Calculated properties

When Ga substituting for Si in ZrPdSi (space group Pnma) (1 in 8) is calculated with SevenNet-l3i5 (machine-learned potential), the ΔE$_{sub}$ is 0.8 eV.